First-principles data

| Formula | System | Method | Remark | E$_{a}$ (largest rise from a local minimum to a saddle point) [eV] | Transition-state energy relative to the separated reactants [eV] | Reverse energy barrier starting from an intermediate [eV] | Overall activation energy (maximum energy increase from any state to any later state, including desorption) [eV] |
|---|---|---|---|---|---|---|---|
| α-cristobalite SiO$_{2}$(101) surface with 4.9 single silanol groups/nm² | reaction O-H* + AlMe2Cl → O-AlMe2* + HCl (first ligand exchange), simulation cell of area 1.63 nm² | HSE06-D3(BJ)//r²SCAN+rVV10 with a CCSD(T) cluster correction | r2SCAN+rVV10 missed its lab check on barriers | 0.73 | -0.73 | 0.59 | 0.73 |